DFT-PBEsol predicts that the (010) surface of Ca6Pd5Ag (Cmmm) (7.4 Å film) has a work function of 3.11 eV.
DFT-PBEsol predicts that the (0001) surface of Nb2V3Mo2 (R-3m) (12.5 Å film) has a work function of 3.95 eV.